Calculated properties

crystal  symmetry  system  measured  theory  remark  result
Co2FeNi2Pt  Amm2  1/1 SL  -  PET-OMat-S (machine-learned potential)  -  isotropic shear modulus μ (Hill approximation) 88.07 GPa; Hill-averaged Young's modulus 226.7 GPa; highest Γ-point phonon frequency of the simulation cell 267.8 cm-1; Poisson's ratio (Voigt–Reuss–Hill average) 0.287; speed of sound (longitudinal, polycrystalline) 5.096 km/s; polycrystalline transverse sound velocity 2.785 km/s
AgAlCuFeS4  P2  2/2 SL  -  SevenNet-l3i5 (machine-learned potential)  not the ground state  isotropic shear modulus μ (Hill approximation) 17.83 GPa; Hill-averaged Young's modulus 48.84 GPa; Poisson's ratio (Voigt–Reuss–Hill average) 0.370; speed of sound (longitudinal, polycrystalline) 4.683 km/s; polycrystalline transverse sound velocity 2.130 km/s; θD from the mean sound velocity 262.5 K
CsKN4V2  F-43m  -  -  r²SCAN  -  volume 18 Å^3/atom
Fe2In  P-3m1  -  -  PET-OMat-S (machine-learned potential)  -  volume 15 Å^3/atom
B2 CoGa  Pm-3m  -  a = 2.882 Å (CsCl type)  GGA-PBEsol  -  a-axis length 2.840 Å; calculated density 9.328 g cm⁻³; avg. NN distance rNN 2.459 Å; average distance from Co to its 8 nearest neighbors 2.459 Å
CsKCAs2  C2/m  4 + 4 superlattice  -  AM05  doubtful: it includes the strain energy of another functional's geometry  ΔEf 0.1 eV per atom
O4SnV  Cmmm  1/1 SL  -  DFT-LDA  -  highest spin moment of any atom 0.784 Bohr magnetons
AgAu  Pm-3m  1/1 SL  -  PBEsol+D3  -  volume 17 Å^3/atom
Bi2Pb2S5  -  free-standing 2D crystal, bilayer, 180° twist, S above subsurface S  -  r2SCAN+rVV10  -  a-axis length 4.087 Å; avg. NN distance rNN 2.851 Å; thickness t measured between outermost atomic centres 29.83 Å; centre-to-centre interlayer spacing 16.29 Å
GaSe  -  free-standing 2D crystal  -  r2SCAN+D3(BJ)  -  ionization energy 6.0 eV
C2GaInO2Y2  P3m1  2/2 SL  -  MACE-MPA-0 (machine-learned potential)  -  volume 15 Å^3/atom
AsNi2Se2  -  free-standing 2D crystal, parallel bilayer, Se-on-Se stacking  -  MVS  -  near-Fermi-level density of states (DOS, window half-width ≈ 0.2 eV) 0.484 states/eV per atom